## initially bare amorphous HfO2, after replacing 7.5 O per nm² by S, reaction O(surface) + H2S(g) → S(surface) + H2O(g), 1.20 nm² cell
HSE06//r²SCAN+rVV10 results
remark: not checked against measurements; a rebuilt layer, which a real surface needn't reach; one patch of a glass that a learned potential made; the slab may be too thin
mean reaction energy (from zero up to this coverage): 0.33 eV
mean reaction energy (from 5.0 per nm² up to this coverage): 0.82 eV